Simulation summary

Sr$_{2}$LaSi$_{4}$ [Immm] by r2SCAN+rVV10 → W$_{ad}$ on sapphire(0001) (r²SCAN+rVV10) 1.74 J/m²
Ni$_{4}$Cu$_{3}$Si [I4/mmm] by r2SCAN+rVV10 → W$_{ad}$ on sapphire(0001) (r²SCAN+rVV10) 1.79 J/m²